1. orthorhombic Cs3TaO2S2 in Imm2, orthorhombic, at a pressure of 1 GPa: r²SCAN a 6.753 Å, lattice constant b 10.63 Å, unit cell dimension c 7.165 Å, density ρ 4.364 g/cc, ⟨d$_{NN}$⟩ 2.430 Å, shortest O nearest-neighbour distance 1.804 Å
2. AlTi$_{4}$Mg$_{3}$ in P4/mmm, same cell size and shape as Mg$_{3}$Sc$_{4}$Al: HISS near-Fermi-level density of states (DOS, window half-width ≈ 0.2 eV) 0.534 states/eV per atom, near-E$_{F}$ spin polarization 5.97 %, max. atomic spin moment m$_{s}$ 1.629 Bohr magnetons